- triclinic Ge1 Pd2 S8 Si1 (P-1): PBEsol (remark: doubtful: it includes the strain energy of another functional's geometry) mixing energy relative to PdSiS4 and PdGeS4 in the C2/m structure 1.987 meV/atom